[DFT-r2SCAN] SrCaPtCuAl₄ (space group Pm): density of states within about 0.4 eV of the Fermi energy = 0.395 states/eV per atom, alloy formation enthalpy from the Amm2 parent compounds Sr₂PtCuAl₄ and Ca₂PtCuAl₄ = 9.473 meV per atom
[EAM (force field)] PdNi₅ intermetallic (space group P6̄m2): mean atomic volume = 11.8 Å3/atom
[OFR2] ScGa2Al3N6 (space group P3m1), O substituting for N (site 4 of 6), 1 in 18 (remark: doubtful: it includes the strain energy of another functional's geometry): substitution energy E_sub = -0.48 eV
[MS0] Sc₂Pt₃Al intermetallic (space group R3̄m), neutral Sc-on-Al antisite (Sc_Al), 24-atom cell: density of states within about 0.4 eV of the Fermi energy = 0.509 states/eV per atom
[DFT-PBEsol] silver chromium titanium sulfide (AgCrTiS₄) (space group P2/m), neutral Cr-on-Ti antisite (Cr_Ti), 28-atom cell, from the pure elements: defect formation enthalpy ΔHf = 2.38 eV
[optB86b-vdW] Nb₂MoZn intermetallic (space group P4/mmm), (110) face, 4.6 Å film (remark: doubtful: it includes the strain energy of another functional's geometry): specific surface energy = 2.35 J/m2
[DFT-PBEsol] In6AsSb5 (space group P4mm), Pb substituting for In (next to 2 In and 8 Sb), 1 in 12: density of states within about 0.4 eV of the Fermi energy = 0.443 states/eV per atom
[r²SCAN+rVV10] Cu3Au-type TiIr₃, Cr substituting for Ti (Cr_Ti), 1 in 8: substitution energy E_sub = 2.40 eV
[DFT-r2SCAN] Cs2SrSn2Se4 (space group C2/m): E_f = -1.26 eV/atom
[DFT-HSE06] TaPt intermetallic (space group Pmma), (001) face, 19.9 Å film: workfunction = 3.82 eV
[DFT-PBEsol] MgY₂ intermetallic (space group P4/mmm), Zr substituting for Y (Zr_Y) (13-fold site), 1 in 16: density of states within about 0.4 eV of the Fermi energy = 1.229 states/eV per atom
[DFT-HSE06] ordered Sn₀.₅Ge₆.₅C (space group Cm), neutral Ge vacancy (V_Ge) (site 13 of 13), 48-atom cell (remark: doubtful: a label or description may not fit the structure that was computed): density of states within about 0.4 eV of the Fermi energy = 0.142 states/eV per atom